Computed values

Q: What does revPBE give for a nanosheet of ZrPtS<sub>4</sub> (uniaxially strained by +1.6% along a shortest lattice vector)?
A: The electron affinity (EA) is 5.19 eV.

Q: What does GGA-PBEsol give for a nanosheet of MoO<sub>3</sub> (in-plane strain: +0.75%, biaxial)?
A: The electron affinity (EA) is 6.78 eV.

Task: estimate the DFT-LDA result for a sheet of AlBSb2.
Answer: electron affinity (EA) 4.10 eV

Q: What does r²SCAN give for a nanosheet of ordered In<sub>0.5</sub>Ga<sub>0.5</sub>Se (in-plane strain: -1.5%, biaxial) (remark: doubtful)?
A: The electron affinity (EA) is 4.16 eV.

Q: What does GGA-PBEsol give for a sheet of ScSbS3?
A: The electron affinity (EA) is 4.36 eV.

Task: estimate the GGA-PBE result for a nanosheet of HfPtSSe<sub>3</sub> (remark: doubtful).
Answer: electron affinity (EA) 4.82 eV

Q: What does HSE03 give for a nanosheet of SnBiInSe<sub>4</sub> (remark: doubtful)?
A: The electron affinity (EA) is 4.96 eV.

Q: What does GGA-PBEsol give for a nanosheet of Sc<sub>2</sub>SeTe<sub>2</sub> (uniaxially strained in-plane by +2%, normal to a shortest lattice vector)?
A: The electron affinity (EA) is 4.71 eV.

Task: estimate the GGA-PBEsol result for a nanosheet of MoS<sub>2</sub> (uniaxially strained in-plane by +1.6%, normal to a shortest lattice vector).
Answer: electron affinity (EA) 4.23 eV

Q: What does GGA-PBE give for a nanosheet of BiSbSTe<sub>2</sub> (in-plane strain: +0.5%, biaxial)?
A: The electron affinity (EA) is 4.51 eV.

Task: estimate the RPBE result for a nanosheet of ordered Cd<sub>0.75</sub>Zn<sub>0.25</sub>F<sub>2</sub>.
Answer: electron affinity (EA) 4.30 eV

Task: estimate the GGA-PBEsol result for a sheet of GeYSbSe4 (on the lattice of GeBiSbSe4).
Answer: electron affinity (EA) 4.70 eV

Q: What does GGA-PBEsol give for a nanosheet of SnGeBi<sub>4</sub>S<sub>8</sub>?
A: The electron affinity (EA) is 5.30 eV.

Q: What does GGA-PBE give for a nanosheet of ZrAsBr (remark: doubtful)?
A: The electron affinity (EA) is 4.38 eV.

Q: What does GGA-PBE give for a nanosheet of Sn<sub>2</sub>GeS<sub>6</sub> (constrained to the Sn<sub>2</sub>GeSe<sub>6</sub> lattice)?
A: The electron affinity (EA) is 5.62 eV.

Q: What does r²SCAN give for a nanosheet of HfSeTe (in-plane strain: +1.2%, biaxial)?
A: The electron affinity (EA) is 4.92 eV.

Q: What does GGA-PBE give for a nanosheet of ordered W<sub>0.5</sub>Mo<sub>0.5</sub>S<sub>2</sub>?
A: The electron affinity (EA) is 4.14 eV.

Task: estimate the DFT-LDA result for a nanosheet of SnO.
Answer: electron affinity (EA) 2.78 eV

Task: estimate the GGA-PBEsol result for a nanosheet of Bi<sub>2</sub>InSbTe<sub>6</sub> (in-plane strain: +1%, biaxial) (remark: doubtful).
Answer: electron affinity (EA) 4.65 eV

Task: estimate the r²SCAN result for a nanosheet of ordered PbS<sub>0.5</sub>Se<sub>0.5</sub> (in-plane strain: +2%, biaxial).
Answer: electron affinity (EA) 2.89 eV

Q: What does HSE give for a nanosheet of LuNbN<sub>2</sub>Br<sub>2</sub> (remark: doubtful)?
A: The electron affinity (EA) is 5.82 eV.

Task: estimate the HSEsol result for a nanosheet of BN.
Answer: electron affinity (EA) 0.92 eV

Q: What does r²SCAN give for a nanosheet of Sc<sub>2</sub>Te<sub>3</sub>?
A: The electron affinity (EA) is 4.72 eV.

Q: What does GGA-PBE give for a nanosheet of SnBiInTe<sub>4</sub> (in-plane strain: +1.5%, biaxial) (remark: doubtful)?
A: The electron affinity (EA) is 4.57 eV.

Task: estimate the GGA-PBEsol result for a nanosheet of ZrSSe (in-plane strain: +0.5%, biaxial) (remark: doubtful).
Answer: electron affinity (EA) 5.23 eV

Q: What does HSEsol give for a sheet of BiCl3?
A: The electron affinity (EA) is 4.13 eV.

Q: What does r2SCAN+rVV10 give for a nanosheet of Bi<sub>2</sub>InSb<sub>3</sub>Te<sub>9</sub> (remark: doubtful)?
A: The electron affinity (EA) is 4.53 eV.

Task: estimate the HSEsol result for a sheet of WMoSe4 (remark: doubtful: the step to a band edge, which was taken from another method's bands, may not hold here).
Answer: electron affinity (EA) 5.20 eV

Q: What does GGA-PBE give for a nanosheet of ZrSn<sub>2</sub>S<sub>6</sub> (constrained to the TiSn<sub>2</sub>S<sub>6</sub> lattice)?
A: The electron affinity (EA) is 5.61 eV.

Q: What does GGA-PBEsol give for a nanosheet of Hf<sub>2</sub>ZrS<sub>2</sub>Se<sub>4</sub> (uniaxially strained in-plane by +0.75%, normal to a shortest lattice vector)?
A: The electron affinity (EA) is 5.09 eV.

Q: What does MS2 give for a nanosheet of InSbTe<sub>3</sub> (remark: doubtful)?
A: The electron affinity (EA) is 4.96 eV.

Q: What does LAK give for a nanosheet of ordered SnS<sub>0.5</sub>Te<sub>0.5</sub>?
A: The electron affinity (EA) is 3.28 eV.